Simulation summary

Formula & Space group & System & Theory & Remark & Result \\
\hline
amorphous In-Ga-Zn oxide (In:Ga:Zn = 1:2:1) & - & Zn atom (bonded to 4 O; 2.82 Å from the defect) at an O vacancy holding two H (charge 0; as two H on metals; the missing O was bonded to 2 Ga and 1 Zn; nearest metals Zn at 1.7 Å, Ga at 1.9 Å, Ga at 2.1 Å, Ga at 3.1 Å and Zn at 3.3 Å) & r²SCAN & such values missed their lab check; a learned potential made the glass & quadrupole coupling C_Q of ⁶⁷Zn 18.7 MHz; field-gradient asymmetry η 0.89 \\
antipolar orthorhombic (Pbca) HfO2 with Ti on 12.5% of the cation sites & - & clamped to the polar phase's (001) plane at 0% biaxial strain, in its own lowest orientation, one quasi-random Hf28Ti4O64 cell & HSE06 on r²SCAN+rVV10 geometries & not checked against measurements & highest filled level relative to the polar Pca21 film's (aligned at the anions) -0.10 eV; lowest empty level relative to the polar Pca21 film's (aligned at the anions) -0.11 eV \\
hexagonal boron nitride & - & Si substitutional on B next to a C substitutional on B (Si$_{B}$–C$_{B}$), at the measured lattice, charge 0, C1 symmetry, atom: the defect's C, with 3 N as neighbours & HSE06 & - & single-atom (Einstein) wavenumber (stiffest axis, with all other atoms held) 1289 cm-1 \\
aqueous cleavage of the Si-O bond of Si(OSiH3)2(CH3)-OSiH3 (a cluster model of a low-k organosilicate) by water (helped by acetic acid) & - & 3 additional explicit water molecules, 1 M etchant, associative pathway, not the lowest path found & r²SCAN-D4/SMD//B3LYP-D4 & this method missed its lab check & Gibbs energy barrier at 25 °C (largest rise from the reactants or any minimum reached first) 91.7 kJ/mol \\
aluminum & Fm$\bar{3}$m & Al-site Pt impurity at the 60° dislocation (b = 1/2⟨110⟩), b = 1/2⟨110⟩, line direction ⟨110⟩, slip plane (111), defect spacing of 8.5 Å along the line & r²SCAN on PBEsol geometries & this method missed its lab check & binding energy to the dislocation (positive if they attract) 0.25 eV \\
rearranged form of amorphous InGaZnO4 with OH, then modified (added HCl: 1.7 per nm²) & - & recoil ejection of Cl from the surface, kick along the outward normal to the Cl atom, which has 1 Cl-Ga bond to the surface and is outermost, 1.16 nm² cell at 0 K, one trajectory after a recoil of 5.369 eV & r²SCAN molecular dynamics & a learned potential made the glass & magnetic moment within the Cl's atomic spheres (at 10.3 fs) 0.00 μB; magnetic moment within the Cl's atomic spheres (at 20.8 fs) 0.00 μB; magnetic moment within the Cl's atomic spheres (at 32.8 fs) 0.00 μB; magnetic moment within the Cl's atomic spheres (at 47.8 fs) 0.00 μB; magnetic moment within the Cl's atomic spheres (at 65.8 fs) 0.35 μB; magnetic moment within the Cl's atomic spheres (at 86.8 fs) 0.42 μB \\
platinum silicide & Pnma & MnP-type phase, lattice parameters b < a < c, shear deformation in the (010)[100] system with relaxation of the other stresses & r²SCAN & in r2SCAN the structure is unstable, or nearly so, even before it's strained & strain normal to the plane (at 21% shear strain) 1.8 %; strain normal to the plane (at 24.5% shear strain) 2.1 %; strain normal to the plane (at 28% shear strain) 2.3 %; strain normal to the plane (at 29.8% shear strain) 2.1 % \\
4H-SiC/SiO$_2$ heterostructure formed on the polar faces (model no. 4) & - & C atom (bonded to 1 C at 1.52 Å and 3 Si at 1.96 to 2.01 Å; 1.6 Å from the defect's centre; 1.3 Å into the 4H-SiC from the interface at the Si face (0001) of 4H-SiC) at a regular C-C bond with added F (charge +1; 0.2 Å into the 4H-SiC from the interface at the Si face (0001) of 4H-SiC) in a stack & HSE06 & one small model of the interface; the passivant doesn't stay bonded at the defect; a bond of the stack has broken; the named bond stays whole, and another breaks & intrinsic-atomic-orbital (IAO) charge of C (ground state) -0.75 e \\
Al1 Os1 & Pm$\bar{3}$m & Y substitutional on Al (Y$_{Al}$) & PBEsol on r²SCAN geometries & not checked against measurements & solution energy (against bulk Y and bulk Al) 1.95 eV \\
sublimation 1/2 Hf2(thd)2(OiPr)6(s) → HfC20H40O5(g) & - & molecular crystal, space group P$\bar{1}$, 1 formula unit per primitive cell, one ordered component of a disordered crystal & rev-vdW-DF2 & this method missed its lab check on differences between like compounds; this functional's sublimation energies depend on the pseudopotentials & static sublimation energy (no vibrations) 204.6 kJ/mol; sublimation enthalpy at 298 K 200.9 kJ/mol \\
clean anatase TiO$_2$(001) with 7.0 O/nm² exchanged for S & - & reaction O(surface) + H2S(g) → S(surface) + H2O(g), lateral cell area of 1.28 nm² & rev-vdW-DF2//r²SCAN+rVV10 & not checked against measurements; the starting surface has a lower form & mean reaction energy (from 5.5 per nm² up to this coverage) 0.31 eV \\
Zn at the Rh(111)/TaN(0001) coincidence interface with N-terminated WC-type TaN & - & solute coverage 1 atom per 1.00 nm², 16:13 coincidence cell, 13.9° rotation, TaN strained 1.5% and 1.5% & r²SCAN & this method missed its lab check; an idealized interface, with no sites tried inside the TaN; the host has moments that may be an artifact; the fracture surfaces are metastable & Rice-Wang change in the work of separation per solute atom (negative if embrittling) (solute on the Rh fracture surface) -0.13 eV; change in the work of separation per area (solute on the Rh fracture surface) -0.02 J/m² \\
monoclinic zirconia & - & Se substitutional on O (Se$_{O}$), O site surrounded by 3 Zr atoms averaging 2.09 Å away, m$_{tot}$(q = +2) = 0 μB, m$_{tot}$(q = +1) = 1 μB, q = +2 not in its ground-state configuration & HSE06 & it has rearranged away from the named sites; one charge is never the lowest (negative U) & mass-weighted displacement ΔQ between the charge states (+2/+1) 4.78 amu^½ Å; largest displacement of an atom between the charge states (+2/+1) 0.41 Å \\
initially clean asymmetric-dimer Si(100)-p(2×2) with Br added to a coverage of 1.7 × 10¹⁴ atoms/cm² & - & recoil ejection of SiBr from the surface, single 16.93 eV recoil event, entire SiBr fragment knocked perpendicularly away from the surface, initially held by 3 Si–Si bonds with its Si atom 2.08 Å lower than the highest atom, lateral cell area 1.18 nm², 0 K & r²SCAN molecular dynamics & - & force pulling the SiBr back (at 9.5 fs) 3.31 eV/Å; force pulling the SiBr back (at 19.47 fs) 4.44 eV/Å; force pulling the SiBr back (at 29.74 fs) 2.80 eV/Å; force pulling the SiBr back (at 40.39 fs) 2.06 eV/Å; force pulling the SiBr back (at 53.41 fs) 1.79 eV/Å; force pulling the SiBr back (at 65.24 fs) 1.51 eV/Å \\
HZO & Pc & H interstitial next to a La substitutional on Hf (H$_{i}$–La$_{Hf}$), polar orthorhombic phase, Hf and Zr in alternate (001) planes, charge +1, spin 1/2, about C1 symmetry, nucleus: O with 2 Hf at 2.04 to 2.14 Å and 1 Zr at 2.15 Å, 4.55 Å from the atom with the most spin & HSE06 & a lower, rearranged state exists & net p spin on the atom (in its PAW sphere) 0.018 electrons \\
(101)-oriented α-cristobalite SiO$_2$ with a single-silanol surface concentration of 4.9 × 10¹⁴ cm⁻² & - & Si atom (in C3H9O4Si; bonded to 2 O and C, and to O of the surface) of the adsorbed product of the step O-SiHMe(OEt)* + O3 → O-SiMe(OEt)(OOOH)* (earlier: SiHMe(OEt)2 binds at O-H and loses OEt as EtOH), θ = 0.61 nm⁻² & r²SCAN ΔSCF on r²SCAN+rVV10 geometries & its lab check passed, but had no case like this; the product may have lower forms & core-level Si 2p3/2 binding energy (from the vacuum level of the adsorbate-free surface, calibrated to one measured line) 108.14 eV; core-level Si 2p3/2 binding-energy shift (relative to the substrate's own line) -0.51 eV; initial-state part of the Si 2p3/2 shift (relative to the substrate's own line) -0.38 eV; final-state (screening) part of the Si 2p3/2 shift (relative to the substrate's own line) -0.13 eV \\